monoclinic ZrO2 (space group P21/c), N on O's site next to Y on Zr's site, charge +3, spin 1/2, on the O site with 3 Zr at a mean 2.09 Å, about C1 symmetry, nucleus: O with 1 N at 1.36 Å and 3 Zr at 2.26 to 2.41 Å, 1.36 Å from the atom with the most spin / HSE / isotropic ¹⁷O hyperfine coupling a: -13.7 MHz / axial ¹⁷O hyperfine coupling b (A∥ = a + 2b): -22.3 MHz / quadrupole coupling eQVzz/h of ¹⁷O: -12.3 MHz / field-gradient asymmetry η: 0.40 / net spin on the atom (in its Voronoi cell): 0.115 electrons / net s spin on the atom (in its PAW sphere): 0.002 electrons
zinc oxide (ZnO), vanadium replacing Zn, charge +1, spin 1, about C3v symmetry, nucleus: O with 1 V at 1.92 Å and 3 Zn at 2.02 Å, 1.92 Å from the atom with the most spin / HSE / isotropic ¹⁷O hyperfine coupling a: 2.61 MHz / axial ¹⁷O hyperfine coupling b (A∥ = a + 2b): 2.11 MHz / quadrupole coupling eQVzz/h of ¹⁷O: 0.06 MHz / net spin on the atom (in its Voronoi cell): 0.034 electrons / net s spin on the atom (in its PAW sphere): -0.001 electrons / net p spin on the atom (in its PAW sphere): 0.009 electrons
bixbyite Y2O3, pair made of Ge replacing Y and H at an interstitial site (Ge(Y)–H(i)), charge -1, spin 1/2, on the Y site with 6 O at a mean 2.28 Å, about C1 symmetry, nucleus: O with 1 Ge at 1.92 Å and 3 Y at 2.23 to 2.39 Å, 1.92 Å from the atom with the most spin / HSE (remark: this charge is never the stable one) / isotropic ¹⁷O hyperfine coupling a: -3.10 MHz / axial ¹⁷O hyperfine coupling b (A∥ = a + 2b): -7.83 MHz / quadrupole coupling eQVzz/h of ¹⁷O: -2.29 MHz / field-gradient asymmetry η: 0.23 / net spin on the atom (in its Voronoi cell): 0.054 electrons / net s spin on the atom (in its PAW sphere): 0.001 electrons
α-Al2O3 (space group R-3c), Ga on Al's site next to interstitial O, charge +1, spin 1/2, about C1 symmetry, nucleus: O with 1 O at 1.32 Å and 1 Al at 1.77 Å, part of the defect and with the most spin / DD-PBE0 on HSE06 geometries / isotropic ¹⁷O hyperfine coupling a: -47.8 MHz / axial ¹⁷O hyperfine coupling b (A∥ = a + 2b): -103 MHz / quadrupole coupling eQVzz/h of ¹⁷O: 16.2 MHz / net spin on the atom (in its Voronoi cell): 0.557 electrons
magnesium oxide (MgO), pair made of Li replacing Mg and Li replacing Mg (Li(Mg)–Li(Mg)), charge 0, spin 1, about D2h symmetry, nucleus: O with 4 Mg at 2.09 to 2.12 Å and 2 Li at 2.38 to 2.39 Å, with the most spin, mean of 2 alike / DD-PBE0 on HSE06 geometries (remark: HSE06, which gave the structure, may spread the hole too far) / isotropic ¹⁷O hyperfine coupling a: -20.6 MHz / axial ¹⁷O hyperfine coupling b (A∥ = a + 2b): -60.0 MHz / quadrupole coupling eQVzz/h of ¹⁷O: -15.9 MHz / net spin on the atom (in its Voronoi cell): 0.800 electrons
m-HfO2, pair made of Mg replacing Hf and Nb replacing Hf (Mg(Hf)–Nb(Hf)), charge -2, spin 1/2, about C1 symmetry, nucleus: O with 1 Nb at 1.92 Å, 1 Mg at 2.05 Å and 1 Hf at 2.08 Å, 1.92 Å from the atom with the most spin / PBEsol on HSE06 geometries / isotropic ¹⁷O hyperfine coupling a: 3.74 MHz / axial ¹⁷O hyperfine coupling b (A∥ = a + 2b): -5.58 MHz / quadrupole coupling eQVzz/h of ¹⁷O: 1.92 MHz / net spin on the atom (in its Voronoi cell): 0.034 electrons
low quartz (SiO2), pair made of Mg replacing Si and Li at an interstitial site (Mg(Si)–Li(i)), charge +1, spin 1, about C2 symmetry, nucleus: O with 2 Si at 1.60 to 1.63 Å, 2.5 Å from the atom with the most spin, mean of 2 alike / DD-PBE0 on HSE06 geometries (remark: the ground state is unsure) / isotropic ¹⁷O hyperfine coupling a: -5.65 MHz / axial ¹⁷O hyperfine coupling b (A∥ = a + 2b): -4.09 MHz / quadrupole coupling eQVzz/h of ¹⁷O: -5.03 MHz / net spin on the atom (in its Voronoi cell): 0.040 electrons
ordered Hf0.5Zr0.5O2 (space group Pc), pair made of La replacing Hf and Ti replacing Hf (La(Hf)–Ti(Hf)), polar orthorhombic phase, Hf and Zr in alternate (001) planes, charge 0, spin 1/2, about C1 symmetry, nucleus: O with 1 Hf at 2.13 Å, 1 Ti at 2.16 Å, 1 O at 2.23 Å and 1 Zr at 2.26 Å, with the most spin / PBEsol on HSE06 geometries (remark: a lower, rearranged state exists) / isotropic ¹⁷O hyperfine coupling a: -37.4 MHz / axial ¹⁷O hyperfine coupling b (A∥ = a + 2b): -77.6 MHz / quadrupole coupling eQVzz/h of ¹⁷O: -6.96 MHz / net spin on the atom (in its Voronoi cell): 0.506 electrons
argutite (GeO2), pair made of Ga replacing Ge and Si replacing Ge (Ga(Ge)–Si(Ge)), charge 0, spin 1/2, about Cs symmetry, nucleus: O with 1 Si at 1.83 Å and 2 Ge at 1.92 Å, 2.51 Å from the atom with the most spin, mean of 2 alike / PBEsol on HSE06 geometries / isotropic ¹⁷O hyperfine coupling a: -4.31 MHz / axial ¹⁷O hyperfine coupling b (A∥ = a + 2b): -10.3 MHz / quadrupole coupling eQVzz/h of ¹⁷O: 6.42 MHz / net spin on the atom (in its Voronoi cell): 0.063 electrons
HfSiO4 (space group I41/amd), Si on Hf's site next to interstitial H, charge +2, spin 1/2, about C1 symmetry, nucleus: O with 1 Si at 1.64 Å and 2 Hf at 2.16 to 2.23 Å, 2.5 Å from the atom with the most spin / HSE / isotropic ¹⁷O hyperfine coupling a: -20.8 MHz / axial ¹⁷O hyperfine coupling b (A∥ = a + 2b): -21.0 MHz / quadrupole coupling eQVzz/h of ¹⁷O: 2.17 MHz / field-gradient asymmetry η: 0.79 / net spin on the atom (in its Voronoi cell): 0.120 electrons / net s spin on the atom (in its PAW sphere): 0.003 electrons
hexagonal La2O3, C replacing O (C(O)), charge 0, spin 1, on the O site with 6 La at a mean 2.73 Å, about C2h symmetry, nucleus: O with 4 La at 2.34 to 2.44 Å, 5.07 Å from the atom with the most spin, mean of 4 alike / PBEsol on HSE06 geometries / isotropic ¹⁷O hyperfine coupling a: -1.68 MHz / axial ¹⁷O hyperfine coupling b (A∥ = a + 2b): -0.91 MHz / quadrupole coupling eQVzz/h of ¹⁷O: -0.48 MHz / net spin on the atom (in its Voronoi cell): 0.011 electrons
bixbyite In2O3 (space group Ia-3), pair made of Hf replacing In and Zn replacing In (Hf(In)–Zn(In)), charge +1, spin 1/2, on the In site with 6 O at a mean 2.19 Å and the In site with 6 O at a mean 2.19 Å, about C1 symmetry, nucleus: O with 1 Zn at 2.08 Å and 3 In at 2.24 to 2.43 Å, with the most spin / r2SCAN on HSE06 geometries (remark: a lower, rearranged state exists; in a test radical the isotropic part was over 25% off the all-electron value) / isotropic ¹⁷O hyperfine coupling a: -64.0 MHz / axial ¹⁷O hyperfine coupling b (A∥ = a + 2b): -64.6 MHz